Relaxed structures from a DFT study of interstitial H near the interface of GeO2 on Ge(110)

They can include metastable forms and reference structures, such as a clean host or a free molecule. Learned potentials proposed many of the starting structures, and made any amorphous part.

A periodic cell (Ge254H9O142, charge +1), relaxed in HSE06:
405
Lattice="11.3532 12.0419 0 -11.3532 12.0419 0 -0.2367 0.3268 27.2834" pbc="T T T"
Ge -8.581 14.14 0.699
Ge 2.794 14.156 0.709
Ge -2.881 6.118 0.753
Ge 2.621 6.149 0.776
Ge 2.678 10.049 0.813
Ge -8.7 10.075 0.778
Ge -2.927 10.061 0.804
Ge 8.407 10.113 0.802
Ge -10.027 12.172 0.844
Ge -2.88 18.174 0.766
Ge 2.626 18.2 0.783
Ge 1.32 4.064 0.892
Ge -4.227 12.117 0.868
Ge 1.373 12.167 0.87
Ge 7.091 12.161 0.919
Ge 7.259 16.021 0.885
Ge -4.158 16.077 0.932
Ge 1.324 16.113 0.926
Ge -4.32 8.086 1.04
Ge 1.196 8.122 1.05
Ge 7.054 8.114 1.044
Ge 8.656 13.995 0.97
Ge 1.193 20.166 1.026
Ge -2.802 14.044 1.157
Ge 4.209 6.115 2.741
Ge -7.109 14.151 2.706
Ge 4.263 14.16 2.722
Ge 4.233 18.13 2.734
Ge -1.481 6.101 2.83
Ge -7.189 10.104 2.79
Ge -1.536 10.119 2.847
Ge 4.169 10.1 2.825
Ge -5.746 12.113 2.799
Ge 5.593 12.105 2.833
Ge 5.723 16.139 2.82
Ge -1.485 18.152 2.841
Ge -1.537 22.18 2.839
Ge -0.015 4.121 2.941
Ge -11.361 12.082 2.911
Ge -0.03 12.079 2.908
Ge -5.686 16.153 2.856
Ge -1.355 2.08 2.967
Ge -5.74 8.11 2.992
Ge 5.626 8.108 2.998
Ge -0.033 16.167 2.965
Ge -0.123 20.183 3.035
Ge -0.118 8.129 3.055
Ge -1.368 14.123 3.071
Ge 2.828 6.106 4.816
Ge -4.344 12.12 4.835
Ge 7.017 12.129 4.842
Ge -8.536 14.134 4.758
Ge 2.817 14.14 4.758
Ge 2.834 18.145 4.803
Ge 1.416 4.11 4.902
Ge -2.893 6.099 4.858
Ge -8.536 10.107 4.851
Ge -2.913 10.13 4.869
Ge 2.808 10.099 4.869
Ge 8.445 10.135 4.866
Ge -9.939 12.108 4.884
Ge 1.415 12.11 4.878
Ge -2.919 14.127 4.946
Ge 8.461 14.126 4.872
Ge -4.321 16.149 4.893
Ge 7.046 16.14 4.88
Ge 1.418 16.154 4.913
Ge -2.9 18.145 4.869
Ge 1.398 20.147 4.932
Ge -4.312 8.107 4.97
Ge 1.39 8.101 4.955
Ge 7.044 8.117 4.98
Ge -5.738 12.131 6.843
Ge 5.624 12.135 6.848
Ge -7.154 14.138 6.808
Ge 4.202 14.137 6.807
Ge 4.226 18.152 6.846
Ge -1.458 2.093 6.862
Ge -0.036 4.101 6.883
Ge -1.465 6.101 6.872
Ge 4.222 6.115 6.855
Ge -0.051 8.105 6.921
Ge -7.132 10.107 6.863
Ge -1.466 10.117 6.854
Ge 4.224 10.115 6.872
Ge -11.392 12.126 6.866
Ge -0.042 12.125 6.864
Ge -1.458 14.135 6.904
Ge -5.731 16.142 6.886
Ge -0.041 16.146 6.891
Ge 5.631 16.138 6.871
Ge -1.464 18.149 6.876
Ge -0.042 20.15 6.907
Ge -1.462 22.161 6.851
Ge -5.711 8.108 6.97
Ge 5.64 8.111 6.976
Ge -8.575 10.111 8.849
Ge -4.286 12.132 8.818
Ge 7.072 12.134 8.822
Ge -8.583 14.138 8.816
Ge 2.771 14.138 8.814
Ge 1.37 4.119 8.891
Ge -2.865 6.104 8.904
Ge 2.795 6.114 8.86
Ge 1.364 8.104 8.909
Ge -2.88 10.114 8.863
Ge 2.78 10.114 8.855
Ge 8.477 10.114 8.863
Ge -9.991 12.124 8.873
Ge 1.362 12.125 8.872
Ge -2.874 14.141 8.888
Ge 8.487 14.142 8.861
Ge -4.291 16.146 8.874
Ge 7.063 16.143 8.865
Ge 1.372 16.161 8.893
Ge -2.866 18.15 8.909
Ge 2.8 18.154 8.853
Ge 1.365 20.143 8.903
Ge -4.289 8.101 8.97
Ge 7.062 8.105 8.976
Ge -7.116 10.104 10.814
Ge 4.238 10.109 10.82
Ge -5.73 12.124 10.782
Ge 5.629 12.125 10.787
Ge -7.143 14.137 10.797
Ge 4.213 14.135 10.794
Ge -5.735 16.143 10.846
Ge 5.622 16.14 10.839
Ge -1.439 2.13 10.853
Ge -0.037 4.133 10.907
Ge 4.207 6.103 10.877
Ge -0.031 8.113 10.921
Ge -1.46 10.101 10.858
Ge -0.064 12.125 10.875
Ge -1.441 14.172 10.871
Ge -0.04 16.176 10.906
Ge 4.21 18.142 10.872
Ge -0.03 20.153 10.919
Ge -1.459 22.142 10.859
Ge -0.063 24.167 10.875
Ge -1.494 6.12 10.961
Ge -5.714 8.101 10.987
Ge 5.636 8.104 10.993
Ge -1.498 18.163 10.966
Ge -4.198 12.131 12.676
Ge 7.16 12.131 12.681
Ge -8.455 10.148 12.837
Ge 2.9 10.152 12.844
Ge -9.943 12.089 12.829
Ge 1.406 12.09 12.832
Ge -8.569 14.114 12.789
Ge 2.783 14.113 12.782
Ge -2.897 14.176 12.823
Ge 8.464 14.175 12.812
Ge 1.368 4.081 12.921
Ge 2.796 6.105 12.891
Ge 1.451 8.147 12.885
Ge -2.867 10.081 12.854
Ge 8.489 10.078 12.856
Ge -4.416 16.139 12.899
Ge 1.367 16.122 12.916
Ge 6.945 16.138 12.891
Ge 2.797 18.143 12.887
Ge 1.45 20.184 12.886
Ge -2.977 6.107 12.973
Ge -2.987 18.15 12.977
Ge -4.366 8.145 13.082
Ge 6.982 8.148 13.089
Ge -5.492 12.3 14.68
Ge 5.869 12.304 14.686
Ge -1.491 1.947 14.806
Ge -0.039 8.074 14.819
Ge -1.463 10.043 14.841
Ge -6.999 10.376 14.832
Ge 4.359 10.381 14.84
Ge -0.062 12.018 14.788
Ge -1.503 13.993 14.819
Ge -7.16 14.075 14.78
Ge 4.195 14.077 14.769
Ge -0.042 20.107 14.824
Ge -1.458 22.083 14.843
Ge -0.053 24.055 14.784
Ge -0.151 4.004 14.881
Ge -1.447 6.079 14.906
Ge -0.162 16.049 14.868
Ge -5.919 16.185 14.889
Ge 5.442 16.181 14.88
Ge -1.46 18.12 14.909
Ge 4.137 6.244 14.963
Ge 4.144 18.282 14.955
Ge -5.838 8.259 15.172
Ge 5.514 8.261 15.186
H -2.353 10.028 16.084
H 9.004 10.031 16.086
O -8.205 10.694 16.081
O 3.151 10.704 16.085
O -4.323 12.379 16.058
O 7.033 12.398 16.067
O -8.251 13.66 16.123
O 3.092 13.671 16.105
O -4.637 16.02 16.108
O 6.725 16 16.095
O 3.001 6.224 16.329
O -10.564 11.956 16.344
O 0.786 11.959 16.345
O 0.828 16.119 16.346
O 3.014 18.259 16.325
O 0.837 4.057 16.361
O 0.816 8.14 16.376
O 0.803 20.146 16.387
O -2.278 6.345 16.465
O -2.279 18.368 16.478
Ge -8.881 12.153 16.741
Ge 2.471 12.165 16.733
Ge -2.913 13.269 16.673
Ge 8.463 13.266 16.666
O -5.212 8.19 16.843
O 6.141 8.194 16.857
H -5.02 11.44 17.196
H 6.34 11.451 17.203
Ge 2.023 7.302 17.283
Ge 2.028 19.325 17.283
O -5.717 10.914 17.636
O 5.639 10.92 17.631
O -2.135 12.069 17.735
O 9.229 12.064 17.734
O -0.236 13.972 17.736
O -0.208 1.915 17.769
Ge -4.477 15.741 17.817
Ge 6.903 15.734 17.804
Ge 0.238 3.574 17.926
O -3.412 14.386 17.928
O 8.001 14.407 17.913
Ge 0.242 15.621 17.909
Ge -2.221 5.812 18.12
O 2.931 8.542 18.081
Ge -2.217 17.847 18.137
O 2.92 20.582 18.074
Ge -5.242 9.347 18.181
Ge 6.111 9.358 18.191
O -1.12 4.521 18.426
O 2.722 12.299 18.441
O -3.798 5.144 18.5
O 1.275 6.339 18.524
O -8.632 12.272 18.45
O -1.094 16.575 18.454
O -3.788 17.168 18.526
O 1.313 18.35 18.535
O 5.43 15.231 18.588
O -5.974 15.279 18.581
O -3.623 9.28 18.833
O 7.728 9.292 18.85
Ge 10.423 12.749 18.81
Ge -0.934 12.764 18.794
O 1.491 3.635 19.118
O 1.53 15.633 19.066
O -1.869 7.115 19.232
O -1.882 19.158 19.245
O 0.149 11.544 19.396
O 0.148 23.556 19.396
O 3.768 5.3 19.506
O 3.826 17.305 19.464
Ge 2.028 5.206 19.622
O -6.26 9.054 19.566
O 5.091 9.08 19.577
Ge 2.089 17.189 19.588
Ge -7.969 8.876 19.718
Ge 3.382 8.895 19.725
Ge -9.523 11.703 19.829
Ge 1.834 11.73 19.821
Ge -3.076 8.116 19.997
Ge -6.609 15.998 20.033
Ge 4.803 15.975 20.029
Ge -3.091 20.158 20.009
O -1.477 13.708 20.141
O -1.477 1.633 20.165
O -4.405 7.09 20.446
O -8.879 10.194 20.385
O 2.468 10.218 20.375
O -4.435 19.133 20.422
O 3.134 7.652 20.91
O 3.151 19.661 20.891
O -7.701 15.093 21.019
O 3.696 15.089 21.017
O -5.231 16.412 21.008
O 6.178 16.396 21.001
O -9.408 12.846 21.136
O 1.962 12.866 21.131
O 1.418 5.521 21.218
O 1.511 17.455 21.205
O 7.534 12.747 21.344
O -3.839 12.76 21.288
O -2.567 8.956 21.447
O -2.586 20.974 21.474
Ge -4.654 5.876 21.637
O -6.683 12.526 21.642
Ge -2.367 13.628 21.604
Ge -4.702 17.937 21.626
O 4.688 12.522 21.678
Ge 9.022 13.594 21.651
Ge -8.026 13.61 21.853
Ge 3.35 13.612 21.854
Ge 1.989 18.946 21.95
Ge 1.949 6.989 21.98
O -2.636 3.178 22.117
O -2.684 15.252 22.073
O 0.596 8.06 22.221
O -5.055 10.376 22.156
O 6.302 10.376 22.212
O 0.572 19.926 22.187
Ge -5.121 12.12 22.271
Ge 6.247 12.12 22.326
O -5.996 6.473 22.591
O 5.33 6.511 22.593
O -3.256 5.703 22.676
Ge -3.64 9.511 22.719
O -3.305 17.764 22.671
Ge 7.722 9.511 22.762
O -1.349 13 22.865
O 10.054 12.951 22.892
O 0.041 22.526 23.082
O 0.077 10.64 23.288
Ge -2.733 16.303 23.436
Ge -2.695 4.245 23.467
O 2.636 6.501 23.51
O -8.455 13.91 23.518
O 2.887 13.925 23.511
O 2.691 18.505 23.488
Ge 0.241 20.893 23.585
Ge 0.273 8.966 23.664
O -2.809 10.704 23.651
O 8.574 10.699 23.678
O -4.142 8.258 23.795
O 7.213 8.258 23.837
Ge 10.118 11.468 23.757
Ge -1.322 11.552 23.782
O -4.937 12.756 23.889
O 6.41 12.768 23.943
Ge -5.604 7.347 24.029
Ge 5.747 7.349 24.045
O -1.155 16.583 24.132
O -1.128 4.515 24.183
O -6.759 15.903 24.377
O 4.618 15.901 24.365
O -1.211 20.32 24.412
O -1.187 8.379 24.46
O -6.899 8.399 24.576
O 4.453 8.399 24.595
O -3.874 15.79 24.661
O 7.483 15.797 24.666
O 1.78 4.238 24.826
O 1.586 8.731 24.813
Ge -8.269 15.109 24.772
Ge 3.114 15.115 24.76
O 1.836 16.323 24.803
O 1.53 20.677 24.772
Ge 2.044 7.035 25.044
H -7.325 12.306 25.023
H 4.008 12.267 25.002
Ge 2.044 19.003 25.009
O 0.175 14.294 25.135
O 0.192 2.136 25.164
Ge 0.137 16.084 25.185
Ge 0.095 3.889 25.253
O -5.234 6.188 25.266
Ge -5.847 12.186 25.279
Ge 5.48 12.177 25.313
Ge -5.376 16.482 25.254
Ge 5.991 16.496 25.252
O -5.234 18.213 25.266
O 10.455 11.648 25.446
O 0.425 18.3 25.43
O 0.45 6.369 25.499
O -1.224 11.89 25.494
O -5.364 10.518 25.603
O 5.998 10.515 25.612
Ge -0.9 7.437 25.905
Ge -0.916 19.411 25.87
Ge -6.597 9.357 26.014
Ge 4.772 9.351 26.032
Ge -0.379 13.152 26.327
O -8.109 14.338 26.339
O 3.211 14.343 26.328
Ge -0.5 1.05 26.357
O 3.084 6.71 26.4
O 3.057 18.709 26.387
O -2.274 6.543 26.453
O -2.268 18.507 26.459
O -7.979 10.266 26.557
O 3.404 10.27 26.597
O -5.279 13.04 26.687
H -2.289 10.337 26.846
H 9.055 10.39 26.847
O 5.942 13.017 26.763
O 9.349 13.892 26.798
O -5.579 16.083 26.929
O 5.77 16.101 26.923
O -0.225 16.264 26.933
O -0.216 4.222 26.953
O -1.743 14.277 27.043
H -1.23 15.161 27.078
O -0.4 20.485 27.135
O -5.967 8.304 27.228
O 5.414 8.289 27.231
O -0.409 8.527 27.177

A periodic cell (Ge254H9O142, net moment 1 μB), relaxed in HSE06:
405
Lattice="11.3532 12.0419 0 -11.3532 12.0419 0 -0.2367 0.3268 27.2834" pbc="T T T"
Ge -8.603 14.149 0.705
Ge 2.742 14.173 0.683
Ge 2.611 18.256 0.733
Ge -2.872 6.124 0.756
Ge 2.612 6.168 0.775
Ge -8.715 10.069 0.823
Ge -2.955 10.116 0.823
Ge 2.66 10.074 0.823
Ge 8.372 10.094 0.818
Ge 1.307 4.081 0.889
Ge -10.034 12.171 0.855
Ge -4.273 12.163 0.933
Ge 1.327 12.176 0.854
Ge 7.069 12.151 0.929
Ge -4.128 16.044 0.931
Ge 7.254 16.024 0.864
Ge 1.31 16.166 0.852
Ge -2.865 18.137 0.861
Ge -2.73 14.014 1.001
Ge 8.639 13.984 0.97
Ge 1.131 20.185 1.02
Ge -4.283 8.103 1.069
Ge 1.188 8.142 1.052
Ge 7.064 8.062 1.089
Ge 4.215 6.106 2.733
Ge -7.142 14.153 2.727
Ge 4.229 14.173 2.696
Ge 4.211 18.16 2.705
Ge -1.48 6.102 2.834
Ge -7.208 10.101 2.826
Ge 4.142 10.113 2.838
Ge -5.789 12.113 2.834
Ge 5.563 12.12 2.836
Ge -5.686 16.129 2.836
Ge 5.695 16.153 2.792
Ge -1.558 22.184 2.844
Ge -0.024 0.039 2.918
Ge -0.021 4.123 2.945
Ge -1.537 10.144 2.85
Ge -0.014 12.092 2.921
Ge -0.027 16.186 2.926
Ge -1.529 18.134 2.916
Ge -1.365 2.083 2.965
Ge -5.741 8.118 2.998
Ge 5.598 8.124 3.01
Ge -1.36 14.135 2.976
Ge -0.17 20.17 3.041
Ge -0.133 8.141 3.053
Ge 2.824 6.105 4.805
Ge -4.348 12.136 4.835
Ge 6.999 12.135 4.84
Ge -8.561 14.132 4.772
Ge 2.809 14.151 4.754
Ge 2.824 18.151 4.788
Ge 1.406 4.113 4.909
Ge -2.905 6.102 4.854
Ge 1.383 8.102 4.949
Ge -8.561 10.1 4.872
Ge -2.919 10.142 4.868
Ge 2.79 10.11 4.88
Ge 8.424 10.138 4.87
Ge -9.959 12.105 4.895
Ge 1.407 12.122 4.894
Ge -2.904 14.138 4.877
Ge 8.444 14.133 4.866
Ge -4.33 16.145 4.882
Ge 7.026 16.148 4.858
Ge 1.405 16.161 4.89
Ge -2.912 18.141 4.937
Ge 1.373 20.143 4.925
Ge -4.315 8.117 4.973
Ge 7.029 8.113 4.985
Ge 4.218 6.112 6.848
Ge -5.739 12.138 6.844
Ge 5.613 12.139 6.849
Ge -7.165 14.137 6.811
Ge 4.195 14.144 6.802
Ge 4.217 18.158 6.833
Ge -0.059 0.082 6.87
Ge -1.472 2.096 6.858
Ge -0.05 4.104 6.884
Ge -1.476 6.104 6.87
Ge -0.058 8.107 6.916
Ge -7.135 10.113 6.867
Ge -1.469 10.124 6.851
Ge 4.216 10.115 6.875
Ge -0.051 12.136 6.87
Ge -1.469 14.143 6.866
Ge -5.735 16.136 6.879
Ge -0.043 16.15 6.881
Ge 5.623 16.144 6.862
Ge -1.475 18.145 6.925
Ge -0.057 20.146 6.91
Ge -1.479 22.158 6.854
Ge -5.717 8.111 6.969
Ge 5.631 8.112 6.983
Ge -4.287 12.136 8.816
Ge 7.065 12.133 8.822
Ge -8.592 14.137 8.817
Ge 2.769 14.14 8.813
Ge 2.795 18.156 8.844
Ge 1.363 4.119 8.889
Ge -2.871 6.107 8.904
Ge 2.792 6.112 8.854
Ge 1.359 8.102 8.905
Ge -8.578 10.115 8.851
Ge -2.882 10.117 8.861
Ge 2.772 10.115 8.855
Ge 8.467 10.111 8.867
Ge -10.001 12.124 8.872
Ge 1.357 12.129 8.873
Ge -2.874 14.147 8.864
Ge 8.477 14.143 8.858
Ge -4.299 16.146 8.873
Ge 7.056 16.146 8.859
Ge 1.369 16.161 8.885
Ge -2.871 18.147 8.944
Ge 1.362 20.146 8.899
Ge -4.293 8.105 8.967
Ge 7.056 8.101 8.982
Ge -1.446 2.129 10.85
Ge -7.117 10.107 10.814
Ge 4.233 10.105 10.818
Ge -5.729 12.126 10.779
Ge 5.625 12.122 10.788
Ge -7.148 14.135 10.796
Ge 4.212 14.134 10.794
Ge -5.739 16.14 10.847
Ge 5.62 16.14 10.837
Ge -0.044 4.132 10.903
Ge 4.202 6.1 10.875
Ge -0.033 8.112 10.921
Ge -1.46 10.102 10.855
Ge -0.065 12.127 10.876
Ge -1.441 14.176 10.852
Ge -0.036 16.177 10.905
Ge 4.208 18.143 10.863
Ge -0.029 20.153 10.919
Ge -1.462 22.139 10.86
Ge -0.068 24.165 10.875
Ge -1.5 6.12 10.961
Ge -5.717 8.103 10.982
Ge 5.632 8.101 10.996
Ge -1.495 18.162 10.986
Ge -4.193 12.132 12.668
Ge 7.157 12.126 12.683
Ge -8.45 10.149 12.839
Ge 2.901 10.147 12.841
Ge -9.944 12.086 12.826
Ge 1.411 12.087 12.829
Ge -8.574 14.112 12.785
Ge 2.788 14.111 12.785
Ge -2.891 14.178 12.809
Ge 8.459 14.172 12.81
Ge 1.361 4.077 12.916
Ge 2.79 6.099 12.888
Ge 1.449 8.143 12.887
Ge -2.864 10.079 12.85
Ge 8.489 10.076 12.859
Ge -4.413 16.138 12.899
Ge 1.376 16.122 12.916
Ge 6.941 16.135 12.892
Ge 2.804 18.145 12.881
Ge 1.455 20.185 12.884
Ge -2.982 6.105 12.974
Ge -2.982 18.147 12.987
Ge -4.367 8.145 13.073
Ge 6.984 8.143 13.089
Ge -5.484 12.31 14.669
Ge 5.87 12.299 14.691
Ge -1.494 1.938 14.803
Ge -0.04 8.065 14.825
Ge -1.46 10.039 14.838
Ge -6.989 10.383 14.831
Ge 4.359 10.375 14.836
Ge -0.053 12.011 14.781
Ge -1.483 13.993 14.796
Ge -7.16 14.078 14.77
Ge 4.198 14.071 14.775
Ge -0.035 20.106 14.823
Ge -1.455 22.08 14.843
Ge -0.049 24.052 14.782
Ge -0.159 3.997 14.874
Ge -1.453 6.073 14.908
Ge -0.143 16.047 14.873
Ge -5.915 16.183 14.888
Ge 5.444 16.178 14.887
Ge -1.449 18.114 14.909
Ge 4.152 18.284 14.949
Ge 4.135 6.239 14.955
Ge -5.828 8.263 15.166
Ge 5.512 8.254 15.178
O -4.306 12.411 16.039
H -2.35 10.028 16.082
H 9.012 10.026 16.09
O -8.192 10.705 16.081
O 3.139 10.692 16.072
O 7.031 12.391 16.077
O -8.247 13.671 16.118
O 3.101 13.66 16.116
O -4.642 16.009 16.115
O 6.721 16.003 16.109
O 3.004 6.218 16.326
O -10.557 11.961 16.342
O 0.786 11.96 16.345
O 3.007 18.259 16.308
O 0.829 4.055 16.355
O 0.802 8.112 16.39
O 0.837 16.102 16.36
O 0.812 20.161 16.386
O -2.268 6.322 16.479
O -2.279 18.355 16.471
Ge -8.873 12.162 16.736
Ge 2.472 12.153 16.734
Ge -2.881 13.275 16.654
Ge 8.469 13.254 16.668
O -5.175 8.201 16.828
O 6.131 8.175 16.852
H 6.328 11.44 17.208
H -4.981 11.466 17.162
Ge 2.025 7.286 17.287
Ge 2.043 19.336 17.273
O -5.675 10.93 17.595
O 5.623 10.899 17.618
O -2.118 12.058 17.71
O 9.234 12.052 17.738
O -0.221 1.914 17.765
O -0.215 13.959 17.762
Ge -4.452 15.727 17.819
Ge 6.913 15.725 17.815
Ge 0.247 3.566 17.923
O -3.357 14.396 17.913
O 8.014 14.4 17.913
Ge 0.247 15.612 17.925
O 2.964 20.588 18.041
Ge -2.203 5.802 18.138
O 2.926 8.537 18.079
Ge -2.209 17.841 18.13
Ge 6.106 9.341 18.182
Ge -5.195 9.371 18.154
O -8.616 12.284 18.444
O 2.733 12.27 18.441
O -1.089 4.525 18.459
O -3.776 5.125 18.519
O 1.304 6.316 18.538
O -1.092 16.568 18.455
O -3.779 17.164 18.525
O 1.324 18.371 18.53
O -5.92 15.232 18.616
O 5.449 15.218 18.61
O -3.582 9.295 18.821
O 7.731 9.294 18.822
Ge -0.92 12.729 18.788
Ge 10.431 12.738 18.81
O 1.53 3.603 19.085
O 1.517 15.654 19.101
O -1.857 7.116 19.239
O -1.857 19.167 19.214
O 0.166 11.502 19.372
O 0.172 23.554 19.381
O 3.813 5.268 19.473
O -6.218 9.107 19.538
O 3.825 17.289 19.451
Ge 2.074 5.165 19.608
O 5.095 9.051 19.572
Ge 2.088 17.215 19.597
Ge -7.923 8.898 19.681
Ge 3.386 8.868 19.726
Ge -9.503 11.712 19.825
Ge 1.843 11.7 19.82
Ge -3.069 8.121 19.993
Ge -6.567 15.982 20.046
Ge 4.799 15.969 20.039
Ge -3.066 20.166 19.978
O -1.472 13.627 20.157
O 9.894 13.643 20.18
O -4.41 7.09 20.393
O -8.849 10.199 20.364
O 2.482 10.194 20.385
O -4.398 19.129 20.392
O 3.236 19.655 20.826
O 3.136 7.612 20.893
O -7.673 15.09 21.026
O 3.695 15.072 21.018
O -5.209 16.423 21.035
O 6.152 16.421 21.028
O 1.962 12.849 21.119
O -9.39 12.856 21.13
O 1.489 5.437 21.219
O 1.526 17.525 21.213
O -3.85 12.795 21.353
O 7.499 12.841 21.352
O -2.543 20.984 21.429
O -2.582 8.942 21.46
Ge -4.664 5.912 21.621
Ge -2.335 13.593 21.637
Ge 9.001 13.667 21.645
Ge -4.671 17.96 21.619
O -6.679 12.524 21.68
O 4.686 12.494 21.662
Ge 3.353 13.588 21.849
Ge -8.016 13.615 21.869
Ge 2.064 19.014 21.925
O -2.612 3.286 22.019
Ge 1.973 6.924 21.977
O -2.563 15.254 22.044
O 0.721 20.112 22.086
O 0.573 7.936 22.193
O -5.053 10.384 22.185
O 6.347 10.387 22.166
Ge -5.122 12.126 22.333
Ge 6.25 12.127 22.327
O -5.982 6.558 22.571
O 5.381 6.578 22.578
O -3.263 17.758 22.646
O -3.271 5.759 22.674
Ge -3.629 9.528 22.743
Ge 7.782 9.545 22.718
O -1.325 13.003 22.919
O 0.15 22.791 22.926
O 9.988 13.117 22.965
O 0.046 10.555 23.078
Ge -2.715 4.278 23.428
Ge -2.757 16.271 23.41
Ge 0.448 21.167 23.431
O 2.668 6.485 23.515
O 8.62 10.805 23.542
O -8.465 13.93 23.525
O 2.917 13.887 23.509
O 2.757 18.597 23.468
Ge 0.267 8.922 23.589
O -2.797 10.754 23.622
Ge 10.16 11.571 23.705
O -4.124 8.297 23.849
O 7.286 8.305 23.818
Ge -1.25 11.503 23.763
O -4.973 12.767 23.95
Ge -5.577 7.365 24.043
Ge 5.815 7.396 24.04
O 6.375 12.748 23.954
O -1.168 4.516 24.196
O 4.551 15.958 24.35
O -1.261 16.574 24.297
O -1.02 20.7 24.281
O -1.187 8.391 24.434
O -6.814 15.972 24.386
O -6.883 8.403 24.609
O 4.508 8.419 24.599
O -3.958 15.763 24.57
O 7.428 15.773 24.567
O 1.74 20.964 24.614
O 1.593 8.736 24.733
Ge 3.062 15.126 24.729
O 1.721 16.259 24.674
O 1.739 4.252 24.816
Ge -8.299 15.135 24.779
Ge 2.041 7.046 25.029
H 3.984 12.229 25.031
H -7.369 12.269 25.034
Ge 2.189 19.278 24.953
O 0.192 2.143 25.194
O -5.216 6.173 25.245
O 0.168 14.151 25.178
Ge 0.085 15.892 25.208
Ge -5.402 16.509 25.241
Ge 5.964 16.485 25.214
O -5.169 18.231 25.229
Ge 0.062 3.893 25.262
Ge -5.894 12.183 25.33
Ge 5.458 12.159 25.335
O 0.58 18.61 25.315
O -0.87 23.694 25.406
O 0.443 6.395 25.485
O -0.969 11.664 25.463
H -1.982 17.821 25.479
O -5.365 10.524 25.625
O 6.009 10.513 25.663
Ge -0.761 19.679 25.666
Ge -0.902 7.47 25.895
O -2.178 18.681 25.892
Ge -6.571 9.349 26.063
Ge 4.793 9.33 26.071
O -8.129 14.363 26.342
O 3.198 14.392 26.312
Ge -0.507 1.036 26.365
O 3.073 6.743 26.396
Ge -0.535 13.085 26.394
O 3.11 18.895 26.382
O -2.274 6.576 26.451
O -7.951 10.245 26.63
O 3.409 10.231 26.623
O -5.401 13.029 26.765
O 5.923 13.019 26.773
O 9.336 13.871 26.8
O -1.991 13.969 26.833
H -2.314 10.406 26.864
H 9.019 10.405 26.86
O -5.569 16.125 26.918
O 5.784 16.085 26.888
O -0.191 16.406 26.86
O -0.243 4.25 26.957
O -0.457 20.592 27.109
O 5.446 8.243 27.239
O -5.897 8.273 27.224
O -0.402 8.556 27.162
